{"compound": "reaction Cu(hfac)(vtms)* + H* → Cu(vtms)* + Hhfac* on Al/Cu-terminated θ-CuAl2(101)", "system": "Hhfac: hexafluoroacetylacetone (enol), hfac: hexafluoroacetylacetonate, vtms: vinyltrimethylsilane, SiC5H12", "method": "r2SCAN+rVV10//rev-vdW-DF2", "remark": "this method puts whole depositions too far uphill", "ΔEr (each adsorbed species calculated separately) [eV]": -0.51}
{"compound": "loss of one H atom from adsorbed CH3CH2I to the Mo(110) surface, leaving CH3CHI* and H*, at a CO precoverage of 10.7 per nm²", "system": "simulation cell of 1.12 nm² in the surface plane", "method": "r2SCAN+rVV10//rev-vdW-DF2", "remark": "not checked against measurements; the layer rearranges into a higher form than its reference, and a lower one may exist; an adsorbed state may be short-lived", "ΔEr (each adsorbed species calculated separately) [eV]": 0.82}
{"compound": "amorphous SiO_x network with stoichiometry x = 1.75 (represented by Si40O70)", "system": "reaction Si-Si + NH3 → Si-NH2 + H-Si of one molecule with one Si-Si bond, for cleavage of one 2.37 Å bond chosen for its low TS energy, with attack on Si bound to 2 O and 2 Si, the leaving-group Si joined to 3 O and 1 Si at 103°, 112° and 117° to the cleaved bond", "method": "PBE0-D3(BJ) on r2SCAN+rVV10 geometries", "remark": "the same calculation in r2SCAN+rVV10 missed its lab check on reaction energies; the glass is a bond-switching model; other bonds change too", "reaction energy relative to the gas-phase molecule and the pristine glass (negative = exothermic) [eV]": -0.25}
{"compound": "loss of one Cl atom from adsorbed AlCl2F to the surface, forming AlClF* and Cl*, on Al-terminated Ni2Al3(10-11)", "method": "rev-vdW-DF2", "remark": "this method puts whole depositions too far uphill", "ΔEr (each adsorbed species calculated separately) [eV]": 0.13}
{"compound": "elementary step CH3N(C)CH2CN(CH)CH3* + * → CH3N(C)CH2CNCH3* + CH* on Co(0001)", "method": "rev-vdW-DF2", "remark": "not checked against measurements", "ΔEr (each adsorbed species calculated separately) [eV]": -0.78}
{"compound": "AlFI3* → AlFI2* + I* over the clean Al-terminated D023-ZrAl3(110) surface", "method": "r2SCAN+rVV10//rev-vdW-DF2", "remark": "this method puts whole depositions too far uphill", "ΔEr (each adsorbed species calculated separately) [eV]": -1.27}
{"compound": "reaction Ni(CH2CHCH2)* → Ni* + CH2CHCH2* on Si-terminated NiSi2(111) precovered with 15.6 Ni per nm²", "system": "simulation cell of 1.15 nm² in the surface plane", "method": "optB88-vdW//rev-vdW-DF2", "remark": "this method puts whole depositions too far uphill", "ΔEr (each adsorbed species calculated separately) [eV]": 0.60}
{"compound": "a-Si3N4 with 4.3 NH2/nm² and 4.3 NH/nm²", "system": "etch step (*N)3Si(NH2) + HF(g) → (*N)2SiF(NH2) + *NH (HF breaking the Si-N back bond, with a neighbouring group of the surface as the proton's relay), at the silicon atom originally bound to nitrogen at 1.72, 1.75, 1.77 and 1.77 Å, with the 1.77 Å bond being cleaved, 1.16 nm² slab model", "method": "HSE06-D3(BJ)//r2SCAN+rVV10", "remark": "not checked against measurements; its edge-sharing tetrahedra may be unusually reactive; one patch of a glass that a learned potential made; one site of one small amorphous model; the surface is metastable, as it has a lower form", "product energy relative to the separated reactants [eV]": -1.05}